Computed values

ordered Mg0.5Zn0.5S (Pna21, orthorhombic) | PET-OMat-S+D3(BJ) (machine-learned potential) | formation energy -1.18 eV per atom
NbMoN2 (Pnnm, orthorhombic) | GGA-PBEsol | volume 10.2 Å³ per atom
Mg3Cd3Se2Te4 (P3m1, trigonal) | HSE06 hybrid DFT | calculated band gap 1.76 eV
ordered Ca3Al0.5Ga1.5As4 (P1, triclinic) | HSE06 hybrid DFT | calculated band gap 1.37 eV
InAlAsBi (P2221, orthorhombic) | r²SCAN+D3(BJ) (remark: doubtful: it includes the strain energy of another functional's geometry) | formation energy -0.19 eV per atom
PdAl3 (P21/m, monoclinic) | DFT-LDA | volume 15.2 Å³ per atom
In3Ga3SeS2Te3 (P1, triclinic) | r²SCAN+D3(BJ) | mean electron effective mass 0.24 electron masses
MgZrTiO5 (Cmc21) | PBEsol+DMFT | calculated band gap 4.51 eV